When a silver-for-aluminum substitution in α-Al2O3 (R-3c, rhombohedral) (charge -1, spin 1/2, about C1 symmetry, nucleus: O with 3 Al at 1.80 to 1.92 Å and 1 Ag at 2.27 Å, 2.27 Å from the atom with the most spin) is calculated with HSE06, the N_p↑ − N_p↓ in the atom's PAW sphere is 0.044 electrons.